aqueous [Cr(NH2OH)2(H2O)4]³⁺ ion, octahedral, quartet, ligand bound by 2 O on N, protonated at amine N ×2; ligand, in any protonation state: hydroxylamine
functional: B3LYP-D4/C-PCM with no outer waters
O-H bond length of the most positive H: 0.974 Å
zero-point energy: 499.8 kJ/mol
coordination number of Cr: 6